Relaxed structures from a DFT study of Ag on B's site in Al7BN8 (Cm)

They can include metastable forms and reference structures, such as a clean host or a free molecule. Learned potentials proposed many of the starting structures, and made any amorphous part.

A periodic cell (AgAl42B5N48), relaxed in HSE06:
96
Lattice="9.7657 0 0.0055 4.8829 -9.1373 0.0027 -0.0177 0 -10.5579" pbc="T T T"
Al 5.008 -6.073 -10.543
N 12.904 -6.09 -10.532
Al 9.89 -3.064 -10.54
N 8.021 -3.046 -10.535
N 3.127 0 -10.527
Al 5.012 0.001 -10.547
Al 7.368 -7.572 -9.738
N 10.419 -7.591 -9.679
Al 12.277 -7.592 -9.675
Al 2.484 -1.565 -9.743
N 5.535 -1.545 -9.683
Al 7.392 -1.545 -9.679
N 5.484 -7.628 -9.642
Al 2.49 -4.614 -9.635
N 10.369 -4.601 -9.617
N 5.486 -4.536 -9.62
Al 7.372 -4.521 -9.631
N 10.366 -1.507 -9.64
N 8.054 -7.249 -8.072
N 3.17 -1.888 -8.078
Al 4.908 -7.558 -7.881
Al 9.881 -7.522 -7.918
Al 4.999 -1.616 -7.922
Al 9.788 -1.579 -7.878
N 12.754 -7.516 -7.798
N 3.029 -4.805 -7.779
Al 4.937 -4.579 -7.848
Al 9.82 -4.558 -7.844
N 7.911 -4.332 -7.776
N 7.865 -1.623 -7.8
N 5.538 -6.087 -6.99
N 10.617 -6.074 -6.991
B 12.225 -6.093 -6.988
Al 7.376 -5.963 -6.982
Al 2.492 -3.173 -6.986
N 5.733 -3.063 -6.994
B 7.341 -3.041 -6.995
N 10.42 -3.048 -6.987
N 0.618 0 -7.011
Ag 2.698 -0.003 -7.036
N 5.334 -0.001 -6.993
Al 7.317 0 -6.971
N 12.759 -6.1 -5.396
N 7.876 -3.035 -5.398
Al 4.884 -6.089 -5.272
N 8.014 -6.087 -5.251
N 3.13 -3.048 -5.255
Al 5.014 -3.044 -5.252
Al 9.766 -3.047 -5.269
Al 9.897 -6.092 -5.248
Al 0.096 0.001 -5.197
N 7.974 0 -5.249
Al 4.898 0.001 -5.147
N 7.953 -9.135 -4.863
Al 2.505 -4.553 -4.366
N 5.506 -4.593 -4.362
Al 7.387 -4.582 -4.364
N 10.389 -4.543 -4.358
N 5.479 -7.58 -4.335
N 10.416 -7.609 -4.33
Al 12.279 -7.629 -4.341
Al 7.366 -7.521 -4.252
Al 2.483 -1.614 -4.255
N 10.363 -1.556 -4.333
N 5.533 -1.527 -4.333
Al 7.396 -1.507 -4.343
Al 4.961 -7.618 -2.553
Al 9.85 -7.585 -2.559
Al 4.968 -4.561 -2.584
Al 9.85 -4.576 -2.581
Al 4.966 -1.551 -2.562
Al 9.845 -1.519 -2.551
N 12.815 -7.753 -2.501
N 7.935 -4.674 -2.535
N 3.053 -4.463 -2.538
N 3.047 -1.716 -2.451
N 7.933 -1.384 -2.503
N 7.931 -7.42 -2.448
Al 7.413 -9.136 -1.712
N 5.717 -6.079 -1.734
B 7.367 -6.062 -1.709
N 10.447 -6.076 -1.708
Al 12.283 -6.09 -1.697
B 2.484 -3.073 -1.711
N 5.564 -3.06 -1.712
N 10.599 -3.057 -1.731
Al 7.399 -3.046 -1.7
N 0.69 0.001 -1.72
N 5.715 0.001 -1.746
B 7.357 0 -1.725
N 7.869 -6.033 -0.179
N 2.986 -3.104 -0.183
N 7.896 0 -0.142
Al 4.907 -9.136 -0.004
Al 9.769 -6.085 -0.002
Al 4.886 -3.052 -0.006

A periodic cell (AgAl42B5N48), relaxed in HSE06 with forces of up to 0.11 eV/Å left:
96
Lattice="9.7657 0 0.0055 4.8829 -9.1373 0.0027 -0.0177 0 -10.5579" pbc="T T T"
Al 0.01 0.001 -10.554
Al 5.01 -6.075 -10.54
N 12.906 -6.089 -10.535
Al 9.892 -3.061 -10.538
N 8.023 -3.047 -10.538
N 3.126 0.001 -10.515
Al 5.014 0.001 -10.542
Al 7.376 -7.57 -9.716
N 10.418 -7.59 -9.683
Al 12.273 -7.589 -9.674
Al 2.491 -1.567 -9.722
N 5.534 -1.547 -9.686
Al 7.389 -1.547 -9.677
N 5.49 -7.627 -9.637
Al 2.49 -4.617 -9.633
N 10.369 -4.6 -9.618
N 5.487 -4.535 -9.621
Al 7.373 -4.52 -9.63
N 10.372 -1.509 -9.634
N 3.194 -1.878 -8.054
N 8.08 -7.26 -8.048
Al 4.883 -7.555 -7.879
Al 9.904 -7.538 -7.908
Al 5.02 -1.598 -7.911
Al 9.763 -1.583 -7.877
N 12.744 -7.498 -7.805
N 3.03 -4.803 -7.778
Al 4.939 -4.578 -7.846
Al 9.821 -4.56 -7.844
N 7.911 -4.335 -7.774
N 7.858 -1.64 -7.807
Ag 2.613 -0.002 -7.085
N 5.54 -6.091 -6.991
N 10.617 -6.069 -6.987
B 12.221 -6.091 -6.997
Al 7.379 -5.967 -6.988
Al 2.494 -3.171 -6.99
N 5.733 -3.067 -6.991
B 7.337 -3.045 -7.002
N 10.422 -3.046 -6.989
N 0.478 -0.001 -7.009
N 5.43 -0.001 -7.001
Al 7.349 -0.001 -6.98
N 12.761 -6.102 -5.394
N 7.877 -3.034 -5.396
Al 4.885 -6.09 -5.275
N 8.012 -6.084 -5.251
N 3.129 -3.051 -5.255
Al 5.013 -3.05 -5.254
Al 9.767 -3.046 -5.272
Al 9.848 -9.136 -5.194
Al 9.896 -6.086 -5.25
Al 0.056 0 -5.198
N 7.949 0 -5.23
N 7.987 -9.135 -4.9
Al 2.506 -4.559 -4.368
N 5.508 -4.596 -4.36
Al 7.389 -4.577 -4.364
N 10.391 -4.539 -4.356
N 5.486 -7.587 -4.34
N 10.407 -7.606 -4.33
Al 12.272 -7.624 -4.336
Al 7.36 -7.503 -4.256
Al 2.477 -1.632 -4.261
N 5.524 -1.529 -4.333
Al 7.389 -1.512 -4.338
N 10.368 -1.548 -4.337
Al 4.962 -7.621 -2.554
Al 9.856 -7.589 -2.558
Al 4.968 -4.561 -2.583
Al 9.851 -4.575 -2.581
Al 4.972 -1.547 -2.561
Al 9.845 -1.515 -2.55
N 12.816 -7.75 -2.499
N 7.935 -7.439 -2.456
N 7.935 -4.68 -2.534
N 3.054 -4.457 -2.538
N 3.051 -1.696 -2.46
N 7.934 -1.387 -2.501
N 5.571 -9.136 -1.711
Al 7.409 -9.136 -1.694
N 10.601 -9.136 -1.74
N 5.717 -6.082 -1.735
B 7.365 -6.065 -1.706
N 10.445 -6.076 -1.709
Al 12.282 -6.087 -1.697
B 2.482 -3.072 -1.709
N 5.563 -3.059 -1.712
N 10.6 -3.052 -1.733
Al 7.399 -3.049 -1.7
B 7.362 0 -1.72
N 7.868 -6.038 -0.18
N 2.984 -3.099 -0.185
N 7.899 0.001 -0.141
Al 9.77 -6.086 0
Al 4.887 -3.05 -0.003

A periodic cell (AgAl42B5N48, charge +1, net moment 1 μB), relaxed in HSE06:
96
Lattice="9.7657 0 0.0055 4.8829 -9.1373 0.0027 -0.0177 0 -10.5579" pbc="T T T"
Al 5.007 -6.076 -10.543
N 12.905 -6.092 -10.536
Al 9.887 -3.064 -10.543
N 8.021 -3.047 -10.538
N 3.126 -0.001 -10.514
Al 5.014 0.001 -10.547
Al 2.468 -1.565 -9.767
Al 7.355 -7.581 -9.747
N 10.407 -7.586 -9.676
Al 12.272 -7.59 -9.681
N 5.525 -1.551 -9.684
Al 7.387 -1.548 -9.685
N 5.485 -7.63 -9.634
Al 2.488 -4.622 -9.643
N 10.371 -4.599 -9.62
N 5.486 -4.538 -9.623
Al 7.369 -4.515 -9.637
N 10.364 -1.51 -9.637
N 3.191 -1.879 -8.069
N 8.082 -7.277 -8.036
Al 4.881 -7.565 -7.878
Al 9.949 -7.538 -7.899
Al 4.944 -4.59 -7.852
Al 5.062 -1.605 -7.91
Al 9.759 -1.581 -7.881
N 12.737 -7.501 -7.803
N 3.035 -4.794 -7.789
Al 9.826 -4.553 -7.849
N 7.916 -4.351 -7.783
N 7.848 -1.643 -7.806
Ag 2.648 -0.027 -7.064
N 5.539 -6.1 -6.991
N 10.615 -6.061 -6.985
B 12.223 -6.086 -6.987
Al 7.366 -5.947 -6.96
Al 2.481 -3.196 -6.973
N 5.729 -3.079 -6.992
B 7.338 -3.048 -6.994
N 10.42 -3.042 -6.99
N 0.54 -0.01 -7.018
N 5.395 -0.006 -6.997
Al 7.348 -0.004 -6.976
N 12.759 -6.093 -5.399
N 7.872 -3.036 -5.401
Al 4.883 -6.091 -5.272
N 3.128 -3.041 -5.258
Al 9.764 -3.042 -5.27
Al 4.947 -9.135 -5.202
Al 9.844 -9.13 -5.173
N 12.836 -9.135 -5.236
N 8.013 -6.083 -5.245
Al 9.898 -6.081 -5.243
Al 5.014 -3.049 -5.248
N 7.986 -9.12 -4.898
Al 2.504 -4.551 -4.362
N 5.505 -4.596 -4.359
Al 7.386 -4.576 -4.355
N 10.389 -4.533 -4.356
N 5.483 -7.586 -4.339
N 10.414 -7.601 -4.329
Al 12.278 -7.622 -4.337
Al 2.472 -1.625 -4.257
N 5.526 -1.526 -4.335
Al 7.392 -1.508 -4.338
N 10.366 -1.545 -4.339
Al 7.356 -7.495 -4.243
Al 4.958 -7.62 -2.552
Al 9.857 -7.585 -2.557
Al 4.968 -4.561 -2.581
Al 9.85 -4.574 -2.579
Al 4.973 -1.546 -2.561
Al 9.843 -1.514 -2.551
N 12.814 -7.749 -2.5
N 7.934 -4.683 -2.525
N 3.051 -4.45 -2.534
N 3.053 -1.688 -2.461
N 7.933 -1.385 -2.503
N 7.936 -7.437 -2.449
N 5.57 -9.135 -1.712
Al 7.407 -9.133 -1.701
N 10.6 -9.135 -1.741
B 12.238 -9.136 -1.721
N 5.723 -6.082 -1.733
B 7.361 -6.061 -1.705
N 10.448 -6.074 -1.71
Al 12.283 -6.089 -1.699
B 2.476 -3.078 -1.715
N 5.564 -3.058 -1.716
N 10.605 -3.052 -1.733
Al 7.399 -3.045 -1.701
N 7.873 -6.039 -0.158
N 2.99 -3.102 -0.178
N 7.89 0 -0.139
Al 9.775 -6.08 -0.006
Al 4.892 -3.058 -0.013
Al 0.017 0.001 -0.003

A periodic cell (AgAl42B5N48, charge +1, net moment 3 μB), relaxed in HSE06 with forces of up to 0.14 eV/Å left:
96
Lattice="9.7657 0 0.0055 4.8829 -9.1373 0.0027 -0.0177 0 -10.5579" pbc="T T T"
Al 9.898 -9.136 -10.546
Al 5.01 -6.074 -10.544
N 12.91 -6.089 -10.536
Al 9.894 -3.063 -10.542
N 8.028 -3.047 -10.541
N 3.127 0.001 -10.521
Al 7.359 -7.583 -9.753
Al 2.475 -1.554 -9.757
N 10.411 -7.587 -9.681
Al 12.27 -7.588 -9.687
Al 7.383 -1.552 -9.69
N 5.523 -1.549 -9.684
N 5.487 -7.629 -9.631
Al 2.49 -4.621 -9.644
N 10.375 -4.599 -9.621
N 5.492 -4.538 -9.623
Al 7.374 -4.515 -9.641
N 10.369 -1.505 -9.63
N 8.095 -7.307 -8.043
N 3.208 -1.822 -8.041
Al 4.858 -7.553 -7.881
Al 9.969 -7.551 -7.897
Al 4.949 -4.584 -7.852
Al 9.832 -4.55 -7.85
Al 5.082 -1.582 -7.899
Al 9.738 -1.582 -7.881
N 12.727 -7.483 -7.812
N 3.038 -4.779 -7.791
N 7.923 -4.357 -7.787
N 7.836 -1.651 -7.812
Ag 7.449 -9.128 -7.024
N 10.338 -9.136 -6.99
Al 12.251 -9.133 -6.967
N 5.544 -6.1 -6.995
N 10.613 -6.053 -6.987
B 12.219 -6.08 -6.989
Al 7.372 -5.957 -6.97
Al 2.489 -3.177 -6.971
N 5.727 -3.077 -6.991
B 7.334 -3.05 -6.995
N 10.426 -3.032 -6.992
N 0.418 0 -7.012
N 12.76 -6.098 -5.4
N 7.875 -3.042 -5.403
Al 4.885 -6.095 -5.273
N 8.012 -6.095 -5.254
N 3.128 -3.046 -5.254
Al 9.765 -3.044 -5.27
Al 4.919 -9.136 -5.192
Al 9.899 -6.087 -5.245
Al 5.014 -3.053 -5.248
Al 4.975 0 -5.191
N 7.939 -0.002 -5.221
N 3.11 -0.001 -4.93
Al 2.504 -4.557 -4.363
N 5.505 -4.601 -4.359
Al 7.386 -4.584 -4.36
N 10.388 -4.537 -4.356
N 5.488 -7.593 -4.34
N 10.406 -7.605 -4.327
Al 12.269 -7.625 -4.333
Al 2.477 -1.629 -4.257
N 5.524 -1.533 -4.332
Al 7.385 -1.516 -4.333
N 10.368 -1.545 -4.34
Al 7.361 -7.509 -4.25
Al 4.96 -7.618 -2.554
Al 9.857 -7.589 -2.557
Al 4.969 -4.562 -2.581
Al 9.851 -4.577 -2.579
Al 4.974 -1.548 -2.561
Al 9.844 -1.516 -2.552
N 12.816 -7.75 -2.498
N 7.936 -7.445 -2.452
N 7.933 -4.687 -2.53
N 3.05 -4.449 -2.531
N 3.053 -1.69 -2.462
N 7.936 -1.388 -2.5
N 5.57 -9.136 -1.714
N 5.726 -6.083 -1.734
B 7.363 -6.063 -1.709
N 10.45 -6.076 -1.711
Al 12.285 -6.09 -1.699
B 2.479 -3.076 -1.712
N 5.565 -3.061 -1.714
N 10.608 -3.053 -1.732
Al 7.4 -3.049 -1.703
Al 2.525 -0.001 -1.707
N 5.719 0.001 -1.745
B 7.358 -0.001 -1.722
N 7.876 -6.041 -0.161
N 2.992 -3.097 -0.168
N 7.896 -0.002 -0.137
Al 4.904 -9.135 -0.002
Al 9.779 -6.082 -0.007
Al 4.895 -3.057 -0.009

A periodic cell (AgAl42B5N48, charge +2, net moment 2 μB), relaxed in DD-RSH-CAM:
96
Lattice="9.7657 0 0.0055 4.8829 -9.1373 0.0027 -0.0177 0 -10.5579" pbc="T T T"
Al 4.999 -6.072 -10.548
N 12.902 -6.096 -10.541
Al 9.88 -3.067 -10.544
N 8.017 -3.045 -10.543
N 3.119 -0.001 -10.514
Al 5.008 -0.001 -10.55
Al 7.34 -7.577 -9.78
Al 2.457 -1.563 -9.784
N 10.402 -7.587 -9.683
Al 12.261 -7.592 -9.698
N 5.516 -1.552 -9.686
Al 7.375 -1.55 -9.7
N 5.477 -7.631 -9.637
Al 2.479 -4.631 -9.649
N 10.365 -4.597 -9.619
N 5.482 -4.541 -9.623
Al 7.363 -4.512 -9.646
N 10.359 -1.508 -9.632
N 8.082 -7.257 -8.071
N 3.196 -1.881 -8.073
Al 4.855 -7.533 -7.899
Al 9.962 -7.532 -7.911
Al 4.943 -4.589 -7.856
Al 9.826 -4.55 -7.852
Al 5.079 -1.603 -7.913
Al 9.734 -1.604 -7.895
N 12.722 -7.505 -7.806
N 3.034 -4.784 -7.794
N 7.917 -4.358 -7.79
N 7.829 -1.639 -7.806
N 5.533 -6.102 -6.991
N 10.607 -6.059 -6.986
B 12.213 -6.081 -6.98
Al 7.354 -5.935 -6.962
Al 2.47 -3.205 -6.965
N 5.721 -3.079 -6.992
B 7.33 -3.053 -6.987
N 10.415 -3.035 -6.989
N 0.464 0 -7.004
Ag 2.631 -0.002 -7.03
N 5.365 0.001 -6.994
Al 7.336 -0.001 -6.975
N 12.749 -6.097 -5.402
N 7.866 -3.041 -5.406
Al 4.872 -6.09 -5.27
N 8.002 -6.099 -5.255
N 3.119 -3.04 -5.258
Al 9.755 -3.047 -5.267
Al 9.889 -6.083 -5.242
Al 5.007 -3.056 -5.246
Al 0.041 -0.001 -5.16
Al 4.968 0 -5.167
N 7.941 0 -5.242
N 3.095 -0.001 -4.871
Al 2.498 -4.555 -4.359
N 5.502 -4.6 -4.362
Al 7.381 -4.582 -4.357
N 10.385 -4.538 -4.359
N 5.478 -7.587 -4.339
N 10.403 -7.605 -4.333
Al 12.267 -7.621 -4.334
N 10.361 -1.551 -4.336
N 5.52 -1.533 -4.336
Al 7.384 -1.517 -4.337
Al 7.343 -7.489 -4.23
Al 2.46 -1.649 -4.234
Al 9.858 -7.587 -2.555
Al 4.964 -4.561 -2.585
Al 9.845 -4.576 -2.582
Al 4.973 -1.551 -2.559
N 12.81 -7.747 -2.505
Al 4.952 -7.622 -2.549
N 7.936 -7.447 -2.451
N 7.928 -4.689 -2.53
N 3.045 -4.45 -2.531
N 3.053 -1.687 -2.456
Al 9.835 -1.518 -2.546
N 7.928 -1.392 -2.507
N 5.717 -6.084 -1.734
B 7.351 -6.058 -1.713
N 10.441 -6.074 -1.714
Al 12.273 -6.089 -1.701
B 2.467 -3.09 -1.711
N 5.559 -3.062 -1.718
Al 7.39 -3.052 -1.704
N 10.601 -3.054 -1.73
N 0.68 -0.001 -1.715
Al 2.515 -0.001 -1.704
N 5.712 0.001 -1.744
B 7.348 -0.002 -1.729
N 7.873 -6.037 -0.162
N 2.989 -3.106 -0.166
N 7.886 -0.003 -0.141
Al 9.774 -6.077 -0.013
Al 4.891 -3.062 -0.016
Al 0.008 -0.001 -0.007

A periodic cell (AgAl42B5N48, net moment 2 μB), relaxed in DD-RSH-CAM with forces of up to 0.12 eV/Å left:
96
Lattice="9.7657 0 0.0055 4.8829 -9.1373 0.0027 -0.0177 0 -10.5579" pbc="T T T"
Al 0.004 0 -10.551
Al 5 -6.076 -10.54
N 12.896 -6.091 -10.535
Al 9.886 -3.061 -10.541
N 8.017 -3.048 -10.538
N 3.117 -0.003 -10.509
Al 5.005 -0.001 -10.54
Al 7.363 -7.574 -9.718
N 10.399 -7.588 -9.677
Al 12.256 -7.588 -9.675
Al 2.489 -1.582 -9.72
N 5.529 -1.548 -9.689
Al 7.379 -1.549 -9.679
N 5.482 -7.624 -9.632
Al 2.485 -4.616 -9.637
N 10.365 -4.598 -9.621
N 5.478 -4.537 -9.624
Al 7.363 -4.516 -9.633
N 10.367 -1.513 -9.634
N 3.204 -1.911 -8.067
N 8.069 -7.273 -8.025
Al 9.912 -7.551 -7.895
Al 4.857 -7.546 -7.88
Al 5.015 -1.606 -7.912
Al 9.751 -1.588 -7.88
N 12.725 -7.493 -7.809
N 3.02 -4.805 -7.782
Al 4.929 -4.576 -7.849
Al 9.819 -4.558 -7.846
N 7.908 -4.349 -7.78
N 7.851 -1.653 -7.81
Ag 2.599 -0.026 -7.132
N 5.285 -9.13 -7.012
N 5.53 -6.088 -6.993
N 10.604 -6.07 -6.987
B 12.21 -6.096 -7
Al 7.365 -5.962 -6.976
Al 2.492 -3.175 -6.998
N 5.73 -3.073 -6.991
B 7.33 -3.046 -7.004
N 10.418 -3.048 -6.991
N 5.45 -0.009 -7.006
Al 7.354 -0.006 -6.981
N 12.755 -6.103 -5.39
N 7.876 -3.035 -5.39
Al 4.878 -6.093 -5.276
N 3.123 -3.053 -5.258
Al 5.008 -3.05 -5.255
Al 9.764 -3.042 -5.275
Al 4.919 -9.133 -5.196
Al 9.851 -9.135 -5.206
N 8.004 -6.08 -5.246
Al 9.889 -6.085 -5.248
N 7.934 0 -5.225
N 7.995 -9.127 -4.909
Al 2.495 -4.554 -4.372
N 5.498 -4.597 -4.358
Al 7.378 -4.578 -4.362
N 10.381 -4.538 -4.356
N 5.48 -7.59 -4.338
N 10.399 -7.605 -4.33
Al 12.26 -7.625 -4.337
Al 7.355 -7.503 -4.258
Al 2.474 -1.628 -4.271
N 5.515 -1.528 -4.334
Al 7.377 -1.511 -4.34
N 10.365 -1.541 -4.341
Al 4.956 -7.621 -2.552
Al 9.848 -7.589 -2.558
Al 4.961 -4.559 -2.583
Al 9.843 -4.577 -2.581
Al 4.966 -1.547 -2.563
Al 9.841 -1.515 -2.554
N 12.81 -7.746 -2.5
N 7.926 -7.445 -2.457
N 7.927 -4.679 -2.531
N 3.044 -4.459 -2.543
N 3.045 -1.686 -2.47
N 7.929 -1.389 -2.503
N 10.593 -9.136 -1.738
B 12.235 -9.136 -1.714
N 5.712 -6.082 -1.733
B 7.356 -6.065 -1.703
N 10.439 -6.077 -1.711
Al 12.275 -6.088 -1.696
B 2.473 -3.077 -1.715
N 5.557 -3.058 -1.715
N 10.595 -3.054 -1.736
Al 7.392 -3.047 -1.697
N 0.679 0.001 -1.712
Al 2.515 -0.001 -1.691
N 7.866 -6.041 -0.165
N 2.982 -3.101 -0.191
N 12.777 -9.136 -0.131
Al 9.767 -6.083 -0.002
Al 4.882 -3.05 -0.006

A periodic cell (AgAl42B5N48, charge -1, net moment 1 μB), relaxed in DD-RSH-CAM:
96
Lattice="9.7657 0 0.0055 4.8829 -9.1373 0.0027 -0.0177 0 -10.5579" pbc="T T T"
Al 0.016 0.001 -10.556
Al 5.009 -6.074 -10.54
N 12.904 -6.087 -10.532
Al 9.892 -3.062 -10.537
N 8.021 -3.049 -10.536
N 3.126 0.001 -10.528
Al 5.012 0 -10.544
Al 7.383 -7.57 -9.714
N 10.424 -7.595 -9.684
Al 12.272 -7.588 -9.671
Al 2.499 -1.567 -9.718
N 5.54 -1.542 -9.687
Al 7.388 -1.548 -9.675
N 5.491 -7.624 -9.64
Al 2.492 -4.61 -9.631
N 10.37 -4.601 -9.619
N 5.488 -4.536 -9.622
Al 7.375 -4.525 -9.628
N 10.373 -1.512 -9.638
N 8.092 -7.236 -8.079
N 3.207 -1.9 -8.083
Al 4.876 -7.552 -7.881
Al 9.891 -7.55 -7.905
Al 5.008 -1.588 -7.908
Al 9.759 -1.585 -7.879
N 12.742 -7.492 -7.806
N 3.029 -4.798 -7.778
Al 4.939 -4.573 -7.846
Al 9.821 -4.565 -7.842
N 7.91 -4.337 -7.775
N 7.858 -1.644 -7.809
N 5.542 -6.088 -6.995
N 10.616 -6.072 -6.989
B 12.22 -6.093 -7.001
Al 7.387 -5.983 -6.995
Al 2.504 -3.153 -6.998
N 5.733 -3.065 -6.993
B 7.336 -3.042 -7.005
N 10.425 -3.049 -6.993
N 0.404 0 -7.015
Ag 2.581 -0.002 -7.045
N 5.449 -0.001 -6.991
Al 7.349 0 -6.968
N 12.768 -6.101 -5.389
N 7.886 -3.035 -5.391
Al 4.893 -6.094 -5.276
N 8.013 -6.087 -5.251
Al 9.897 -6.092 -5.251
N 3.131 -3.049 -5.255
Al 5.014 -3.045 -5.254
Al 9.775 -3.043 -5.273
Al 0.063 0 -5.198
Al 4.908 0 -5.18
N 7.955 0 -5.221
N 7.988 -9.136 -4.857
Al 2.506 -4.551 -4.373
N 5.508 -4.594 -4.361
Al 7.389 -4.585 -4.37
N 10.391 -4.542 -4.357
N 5.486 -7.586 -4.337
N 10.415 -7.602 -4.327
Al 12.269 -7.628 -4.339
Al 7.38 -7.543 -4.266
Al 2.497 -1.592 -4.269
N 10.37 -1.551 -4.334
N 5.533 -1.534 -4.331
Al 7.386 -1.509 -4.341
Al 4.967 -7.619 -2.557
Al 9.847 -7.586 -2.564
Al 4.97 -4.559 -2.584
Al 9.853 -4.578 -2.582
Al 4.964 -1.551 -2.568
Al 9.851 -1.518 -2.554
N 12.819 -7.747 -2.497
N 7.938 -4.669 -2.539
N 3.055 -4.467 -2.542
N 3.045 -1.717 -2.453
N 7.938 -1.389 -2.499
N 7.928 -7.419 -2.449
Al 7.413 -9.136 -1.709
N 5.714 -6.079 -1.733
B 7.369 -6.068 -1.705
N 10.446 -6.078 -1.706
Al 12.281 -6.089 -1.695
B 2.486 -3.068 -1.708
N 5.563 -3.058 -1.71
N 10.597 -3.058 -1.73
Al 7.398 -3.047 -1.698
N 0.69 0.001 -1.718
N 5.715 0.001 -1.744
B 7.361 0 -1.719
N 7.869 -6.034 -0.182
N 2.986 -3.102 -0.185
N 7.906 0 -0.136
Al 9.768 -6.091 0.005
Al 4.885 -3.046 0.002

A periodic cell (AgAl42B5N48, charge -2), relaxed in DD-RSH-CAM with forces of up to 0.12 eV/Å left:
96
Lattice="9.7657 0 0.0055 4.8829 -9.1373 0.0027 -0.0177 0 -10.5579" pbc="T T T"
Al 4.855 -3.042 -10.551
Al 5.003 -6.077 -10.539
Al 9.738 -6.097 -10.547
N 12.897 -6.08 -10.534
N 8.015 -3.058 -10.537
Al 9.886 -3.062 -10.536
Al 0.015 -0.001 -10.549
N 3.118 -0.001 -10.532
Al 5.005 -0.001 -10.546
Al 7.38 -7.576 -9.696
N 10.42 -7.599 -9.694
Al 12.262 -7.581 -9.669
Al 2.497 -1.563 -9.699
Al 7.38 -1.558 -9.673
N 5.538 -1.54 -9.697
N 5.483 -7.622 -9.639
Al 2.484 -4.605 -9.628
N 10.361 -4.603 -9.621
N 5.478 -4.536 -9.624
Al 7.366 -4.533 -9.625
N 10.367 -1.517 -9.637
N 8.126 -7.218 -8.093
N 3.245 -1.924 -8.098
Al 4.852 -7.571 -7.869
Al 9.903 -7.569 -7.896
Al 5.021 -1.571 -7.899
Al 9.736 -1.567 -7.867
N 12.713 -7.449 -7.818
N 3.017 -4.791 -7.779
Al 4.926 -4.572 -7.845
Al 9.809 -4.568 -7.842
N 7.899 -4.348 -7.777
N 7.832 -1.688 -7.822
Ag 2.493 -0.004 -7.054
N 5.535 -6.09 -7
N 10.608 -6.066 -6.988
B 12.205 -6.097 -7.026
Al 7.384 -6.002 -7.004
Al 2.501 -3.137 -7.007
N 5.726 -3.074 -6.991
B 7.321 -3.042 -7.028
N 10.418 -3.048 -6.999
N 0.223 0 -7.028
N 5.521 -0.001 -6.991
Al 7.438 -0.001 -6.965
N 12.766 -6.102 -5.38
N 7.884 -3.036 -5.384
Al 4.888 -6.103 -5.28
N 8.005 -6.088 -5.253
Al 9.889 -6.09 -5.255
N 3.123 -3.05 -5.256
Al 5.006 -3.049 -5.258
Al 9.772 -3.036 -5.278
Al 0.029 -0.001 -5.234
Al 4.926 -0.001 -5.202
N 7.92 -0.001 -5.175
N 3.146 0 -4.836
Al 2.501 -4.553 -4.379
N 5.502 -4.599 -4.36
Al 7.384 -4.585 -4.376
N 10.385 -4.54 -4.358
N 5.483 -7.595 -4.342
Al 7.38 -7.56 -4.279
N 10.409 -7.591 -4.325
Al 12.256 -7.624 -4.33
Al 2.498 -1.579 -4.282
N 5.527 -1.548 -4.328
Al 7.374 -1.515 -4.333
N 10.366 -1.543 -4.34
Al 4.962 -7.623 -2.565
Al 9.832 -7.587 -2.571
Al 4.96 -4.561 -2.587
Al 9.843 -4.578 -2.584
Al 4.95 -1.552 -2.574
Al 9.846 -1.516 -2.562
N 12.813 -7.745 -2.486
N 7.928 -4.669 -2.541
N 3.046 -4.47 -2.544
N 3.032 -1.722 -2.453
N 7.932 -1.393 -2.489
N 7.915 -7.417 -2.45
N 5.704 -6.08 -1.735
B 7.36 -6.073 -1.705
N 10.434 -6.078 -1.706
Al 12.272 -6.089 -1.693
B 2.477 -3.065 -1.707
N 5.551 -3.06 -1.709
N 10.587 -3.058 -1.733
Al 7.389 -3.049 -1.696
N 0.682 0 -1.717
Al 2.522 -0.001 -1.715
N 5.707 0 -1.748
B 7.355 -0.001 -1.713
N 7.857 -6.039 -0.184
N 2.975 -3.1 -0.187
N 7.904 0 -0.128
